DFT results

* C20H22O4 [C2]: r2SCAN+rVV10 electron mass (along b) 5.8 m_e, electron mass (along a) 6.4 m_e
* C19H15N3O2 [P-1]: r2SCAN+rVV10 electron mass (at 8° from [110]) 2.1 m_e, electron mass (at 22° from [1−10]) 10 m_e, electron mass (at 12° from [10−1]) 33 m_e
* Ca3Ti2O7 [Pbcn]: r²SCAN electron mass (along c) 0.62 m_e, electron mass (along b) 0.89 m_e, electron mass (along a) 26 m_e
* C8H8Ag2CoN6O11 [P-1]: r2SCAN+rVV10 electron mass (along a) 36 m_e
* sodium protactinium neptunium nitride (Na4Pa3NpN8) [R-3m]: r²SCAN electron mass (in the ab plane) 4.7 m_e, electron mass (along c) 23 m_e
* lanthanum gold aluminum telluride (La2AuAlTe5) [Cmc2_1]: r2SCAN+rVV10 electron mass (along a) 0.33 m_e, electron mass (along b) 0.50 m_e, electron mass (along c) 0.55 m_e
* cesium copper beryllium sulfide (CsCuBeS2) [Cmme]: r²SCAN electron mass (along c) 0.56 m_e, electron mass (along b) 0.56 m_e, electron mass (along a) 0.57 m_e
* Ca(NH2SO3)2·4H2O [C2/c]: r2SCAN+rVV10 electron mass (at 4° from c) 0.51 m_e, electron mass (along b) 0.56 m_e, electron mass (at 4° from the normal to the bc plane) 0.59 m_e
* TlCaSeI [R3m]: r2SCAN+rVV10 electron mass (in the ab plane) 1.4 m_e, electron mass (along c) 1.5 m_e
* strontium mercury rhenium oxide (SrHgRe2O8) [C2/m]: r2SCAN+rVV10 electron mass (along b) 1.4 m_e, electron mass (along a) 1.4 m_e, electron mass (along c) 5.3 m_e
* potassium calcium uranium sulfide (K2CaUS4) [P2/m]: r2SCAN+rVV10 electron mass (along a) 2.0 m_e, electron mass (along b) 2.3 m_e
* Li2Si2O5 [Ccc2]: r²SCAN electron mass (along c) 0.54 m_e, electron mass (along a) 0.57 m_e, electron mass (along b) 0.58 m_e
* dysprosium iron gallium selenide (Dy3FeGaSe7) [P6_3]: r²SCAN electron mass (in the ab plane) 43 m_e, electron mass (along c) 2.1 m_e
* KAg(NO3)2 [P2_1/c]: r²SCAN electron mass (along b) 1.4 m_e, electron mass (at 2° from [101]) 2.9 m_e, electron mass (at 27° from a) 5.8 m_e
* potassium copper mercury chloride (K2Cu2HgCl6) [C2/m]: r2SCAN+rVV10 electron mass (along b) 0.35 m_e, electron mass (normal to the ab plane) 0.47 m_e, electron mass (along a) 1.3 m_e
* C32H36FeN4 [P-1]: r2SCAN+rVV10 electron mass (at 5° from a) 1.8 m_e, electron mass (at 8° from b) 11 m_e, electron mass (at 5° from the normal to the ab plane) 36 m_e